lutetium yttrium aluminum oxide LuYAl2O6 (space group P4/mmm, no. 123), at 4 GPa
functional: DFT (PBEsol)
CBM effective mass: 0.44 m_e

Ga2Al3As5 (space group R3m), on the lattice of In2Al3As5
functional: DFT (PBE)
remark: doubtful: the gap is so narrow that the bands may be inverted
CBM effective mass: 0.02 m_e

HfZrGe2O8 (space group C222, no. 21), on the lattice of HfZrTi2O8
functional: DFT (r2SCAN)
CBM effective mass: 0.55 m_e

ordered W0.5Mo0.5Se2, nanosheet, +1% biaxial strain in its plane
functional: GFN1-xTB (tight binding)
CBM effective mass: 0.54 m_e

Mg2SnGeO6 (space group R3, no. 146), +0.8% uniaxial strain along [1-100]
functional: vdW-DF-C09
CBM effective mass: 0.30 m_e

B4N3P (space group R-3m, no. 166), +1.5% shear strain between [1-100] and [11-20]
functional: r²SCAN+D3(BJ)
CBM effective mass: 0.70 m_e

GePS3 (space group Pc, no. 7)
functional: r²SCAN+rVV10
CBM effective mass: 0.68 m_e

Al3B5N8 (space group Amm2), at 6 GPa
functional: rev-vdW-DF2
CBM effective mass: 0.82 m_e

3C-silicon carbide, +1% biaxial strain in the (001) plane
functional: DFT (PBE)
CBM effective mass: 0.30 m_e
measured: unstrained SiC (3C, F-43m): electron mass 0.32 m_e (conductivity)

SiGeO4 (space group P21), -1.5% biaxial strain in the (001) plane
functional: DFT (PBE)
CBM effective mass: 0.55 m_e

HfSn3S8 (space group R-3m), +0.5% biaxial strain in the (0001) plane
functional: DFT (r2SCAN)
CBM effective mass: 0.41 m_e

Y4Sb2Se3 (space group P-43m, no. 215), on the lattice of Y4Sb2Te3
functional: DFT (PBE)
CBM effective mass: 0.26 m_e

ordered Mg0.25Zn0.75O (space group P3m1, no. 156), +3% biaxial strain in the (0001) plane
functional: DFT (PBE)
CBM effective mass: 0.19 m_e

scandium lead tantalum oxide ScPb2TaO6 (space group C2/m, no. 12)
functional: DFT (r2SCAN)
CBM effective mass: 0.32 m_e

BaSrTi2O6 (BST50) (space group Cm, no. 8), +3% shear strain between [100] and [010]
functional: DFT (PBEsol)
CBM effective mass: 0.63 m_e

InB5N6 (space group Amm2, no. 38)
functional: DFT (LDA)
CBM effective mass: 0.65 m_e

Ge2SbScTe5 (space group P3m1)
functional: rev-vdW-DF2
CBM effective mass: 0.25 m_e

scandium indium aluminum oxide ScIn2AlO6 (space group R3, no. 146)
functional: DFT (PBEsol)
CBM effective mass: 0.32 m_e

zirconium tin sulfide ZrSn3S8, nanosheet
functional: DFT (r2SCAN)
CBM effective mass: 0.37 m_e

indium gallium aluminum oxide In2GaAlO6 (space group Cm, no. 8), -2.4% biaxial strain in the (100) plane
functional: DFT (r2SCAN)
CBM effective mass: 0.27 m_e

GeCP2H5I3 (space group Amm2), on the lattice of SnCP2H5I3
functional: LAK
CBM effective mass: 0.41 m_e

lanthanum silver tantalum oxide LaAgTa2O7 (space group I-4m2, no. 119), -3% uniaxial strain along [110]
functional: optB88-vdW
CBM effective mass: 0.51 m_e

Mg3Cd4SeTe6 (space group Cm)
functional: DFT (PBEsol)
CBM effective mass: 0.12 m_e

In2Ga4P5As (space group Cm, no. 8), -3.6% uniaxial strain along [100], other dimensions held
functional: DFT (PBEsol)
remark: doubtful
CBM effective mass: 0.28 m_e

SrPbTiSnO6 (space group R3m, no. 160), -1.5% uniaxial strain along [0001]
functional: DFT (PBE)
CBM effective mass: 0.76 m_e

WMoS2Se2 (space group P3m1, no. 156), at 1 GPa
functional: WC
CBM effective mass: 0.51 m_e

h-BN (space group P63/mmc), +1.5% uniaxial strain along [1-100]
functional: rVV10
CBM effective mass: 0.55 m_e

Na5PH2 (space group P4/mmm, no. 123)
functional: PBE+D3
CBM effective mass: 0.37 m_e

ordered Mg0.5Zn0.5O (space group P4/mmm, no. 123), +1% uniaxial strain along [100]
functional: LDA (VWN)
CBM effective mass: 0.25 m_e

potassium sodium gallium phosphide K2NaGaP2 (space group Ibam, no. 72), +3% uniaxial strain along [010]
functional: DFT (PBEsol)
CBM effective mass: 0.16 m_e

BaPb2Ti3O9 (space group Cmmm)
functional: DFT (PBEsol)
remark: doubtful
CBM effective mass: 0.62 m_e

lead bismuth oxide Pb2Bi2O5 (space group P2_1/c, no. 14)
functional: DFT (PBE)
remark: doubtful
CBM effective mass: 1.22 m_e